First-principles data

dicalcium cuprate (Ca2CuO3) in Immm, Te_Cu, substituted fraction x = 1/5
functional: hybrid DFT (HSE06)
remark: doubtful: it includes the strain energy of another functional's geometry
substitution energy: 1.16 eV

intermetallic Zr5Ru in P4/mmm, Y_Zr (site 3 of 3), substituted fraction x = 1/20
functional: optB86b-vdW
remark: doubtful: it includes the strain energy of another functional's geometry
substitution energy: 0.49 eV

Cd2Sn2PSb3 in C2, Pb substituting for Sn, 1 in 8
functional: r2SCAN+rVV10
substitution energy: 0.48 eV

Zr3CAs in Cmcm, P_As, substituted fraction x = 1/6
functional: DFT (LDA)
remark: doubtful: it includes the strain energy of another functional's geometry
substitution energy: -0.37 eV